Computed values

Within PBE+D4, In2AlP2As (P3m1) is found to have a formation energy of -0.27 eV/atom.
Within DFT-PBEsol, TaSiCSn (Pmm2) (under biaxial strain of -2.4% in the (001) plane) is found to have a lattice constant a of 2.897 Å, a lattice constant b of 2.973 Å, a lattice constant c of 7.394 Å, a density of 8.860 g/cm³, a mean distance to the nearest neighbour of 2.122 Å and a shortest distance from Sn to its first shell of neighbours of 2.158 Å.
Within DFT-r2SCAN, Hf2ZrWC4 (C2/m) (-0.5% biaxial strain in the (100) plane) is found to have a calculated band gap of 0.00 eV.
HfTi3O8 (C222) (+3% biaxial strain in the (100) plane) was studied in CHGNet 0.3.0 (machine-learned potential), where its energy relative to the unstrained cell equals 11.31 meV/atom and its mean in-plane stress, positive in tension equals 5.043 GPa.